- amorphous indium gallium zinc oxide with an atomic ratio of In:Ga:Zn = 1:4:1, O atom (bonded to 2 In and 1 Ga at 1.87 to 2.16 Å), pristine structure from quench run 6: HSE06 on r²SCAN geometries (remark: such values missed their lab check; a learned potential made the glass) ¹⁷O quadrupole coupling C_Q (eQV_zz/h) 5.80 MHz
- O on N's site with added H near the interface of Si3N4 on the polar faces of GaN, 1.4 Å into the GaN from interface 1, the Ga face, (0001), of GaN against Si3N4: HSE06 hybrid DFT (remark: one site in one model; its depth differs with its charge; not checked against measurements) binding energy of H relative to an interstitial H 4.9 Å into the GaN, EF at the VBM of GaN (positive = bound) 0.72 eV, H binding energy, interstitial reference 4.9 Å into the GaN (positive = bound), EF at the GaN midgap 0.72 eV
- rhombohedral Bi2Se3 in R-3m, interstitial H: r²SCAN+rVV10 with HSE06 band edges (remark: a lower state may be missing; this method missed its lab check) highest stable charge state 1 e, lowest charge state that is stable 0.00 e
- clean bixbyite Sc2O3(111), reaction Sc* + WCl6(g) → [1 W in Sc's place, with 3 Cl adsorbed]* + ScCl3(g) at a top Sc atom (originally bonded to 5 O), simulation cell with a 1.67 nm² cross-section parallel to the surface: HSE06-D3(BJ)//r²SCAN+rVV10 (remark: not checked against measurements) calculated reaction energy of the conversion reaction -5.57 eV